DFT results

formula & symmetry & case & method & remark & result & experiment \\
\hline
TaWSSe3 & P3m1 & -2.4% isotropic strain within the (11-20) plane & rVV10 & - & atomic volume 20.5 Å³/atom & - \\
ordered Sn0.5Si0.5C & P63mc & -0.8% isotropic strain within the (0001) plane & WC & - & calculated lowest direct bandgap 2.035 eV & - \\
MgMo4Al & C2/m & -1.2% isotropic strain within the (001) plane & GGA-PBE & - & mean density of states in a window of roughly ±0.2 eV centred on EF 0.787 states/eV per atom & - \\
ordered Sb2Se1.5Te1.5 & - & 2D slab, biaxially strained in plane by +3% & r²SCAN & - & electron band mass 0.13 m₀ & - \\
CoNi3O4 & Cmmm & under uniaxial strain of +1% in the [001] direction & rigid-ion Morse (force field) & - & strain energy 0.789 meV atom⁻¹; stress along the uniaxial loading direction (positive for tension) 2.700 GPa & - \\
ordered Ga0.5In1.5O3 & R-3 & - & r²SCAN & - & atomic volume 12.4 Å³/atom & - \\
cubic BaZrO3 & Pm-3m & -1.5% isotropic strain within the (001) plane & AM05 & - & electron band mass 0.46 m₀ & - \\
LaYSc2O6 & P-3m1 & - & GGA-PBE & - & electron band mass 0.98 m₀ & - \\
PtNi3GeSi3 & Pm & +0.8% biaxial strain in the (001) plane & rVV10 & - & atomic volume 13.9 Å³/atom & - \\
Hg3Cd3SeTe5 & P3m1 & - & PET-OMat-S (machine-learned potential) & - & B0 34 GPa & - \\
BiNiO3 & R3c & +1.6% isotropic strain within the (0001) plane & MACE-MPA-0 (machine-learned potential) & doubtful: it relaxed to a cell whose proportions differ from the given one's by over 8% & atomic volume 12.9 Å³/atom & - \\
HfNbNi2 & P4/mmm & at 3 GPa & GGA-PBEsol & - & Fermi-level density of states 1.029 states/eV per atom & - \\
LaSm3Cr4O12 & Pm & - & PBE+U & - & atomic volume 11.9 Å³/atom & - \\
ordered Sc0.6In0.2Ga0.2N & R3m & - & SevenNet-0 (machine-learned potential) & - & atomic volume 11.4 Å³/atom & - \\
TaB & Fm-3m & in the TaC lattice & rev-vdW-DF2 & - & calculated band gap 0.00 eV & unstrained TaB (Cmcm): band gap = 0 eV (a metal, no gap) \\
NbVN2 & Pmm2 & under uniaxial strain of -1.5% in the [100] direction & MACE-MPA-0 (machine-learned potential) & - & strain energy 2.968 meV atom⁻¹; stress along the uniaxial loading direction (positive for tension) -6.546 GPa & - \\